Computed values

| Compound | Space group | Theory | Bulk modulus [GPa] | experiment |
|---|---|---|---|---|
| SbSe2 | No. 36 | r2SCAN+rVV10 | 30 | - |
| NaSrSnSe | F-43m | DFT-r2SCAN | 24 | - |
| ordered Hf0.25Ti0.75SiO4 | No. 115 | DFT-r2SCAN | 240 | - |
| LiBiMgMoO6 | No. 62 | DFT-r2SCAN | 55 | - |
| K2Li4SrGe24P24 | No. 83 | r2SCAN+rVV10 | 32 | - |
| ZrZnAs2 | Pmmn | DFT-r2SCAN | 106 | - |
| YZrRe2Os2 | No. 36 | DFT-r2SCAN | 241 | - |
| SiSe | No. 63 | r2SCAN+rVV10 | 32 | - |
| ZnAl2Se4 | No. 82 | r2SCAN+rVV10 | 47 | bulk modulus 43.7 GPa (defect chalcopyrite, second-order Birch-Murnaghan fit, high-pressure X-ray diffraction) |
| AlGe2As | No. 17 | r2SCAN+rVV10 | 71 | - |
| K12OS5 | No. 189 | r2SCAN+rVV10 | 25 | - |
| Mg6SbAsN2 | No. 123 | r2SCAN+rVV10 | 92 | - |
| Y8Bi7Te9 | P-4m2 | DFT-r2SCAN | 61 | - |
| Zr7As8 | No. 225 | DFT-r2SCAN | 108 | - |
| Sr3PdO4 | No. 47 | DFT-r2SCAN | 104 | - |
| γ-TeO2 | - | DFT-r2SCAN | 28 | TeO2 (paratellurite, P41212): bulk modulus 43.7 GPa (298 K, adiabatic) |
| MoTeO6 | P-1 | r2SCAN+U | 79 | - |
| YZr4O9 | No. 1 | r2SCAN+rVV10 | 198 | - |
| Mn8AlSi7N16 | No. 81 | DFT-r2SCAN | 190 | - |
| ScTi2O4 | No. 65 | DFT-PBEsol | 178 | - |
| Ti2Sb3S4 | No. 2 | r2SCAN+D3 | 33 | - |
| Ba4Mn3Cr(SO4)8 | C2 | r2SCAN+U | 32 | - |
| Cs3AgSn4 | P-4m2 | r2SCAN+rVV10 | 15 | - |
| ordered Cs0.5Rb0.5Hf2Zr2N5 | No. 6 | DFT-r2SCAN | 169 | - |
| Ba4LaO5 | I4 | DFT-r2SCAN | 75 | - |
| Zn(N3)2 | P21/c | r2SCAN+rVV10 | 29 | - |
| KHf3N4 | No. 166 | r2SCAN+rVV10 | 169 | - |
| CeZrC2 | No. 166 | DFT-r2SCAN | 176 | - |
| LaTi3TaN5 | Pmmn | DFT-PBEsol | 249 | - |
| La2AlIrO6 | P21/c | DFT-r2SCAN | 196 | - |
| cobalt blue (CoAl2O4) | - | r2SCAN+U+rVV10 | 215 | - |
| LiBeVO4 | No. 146 | DFT-r2SCAN | 88 | - |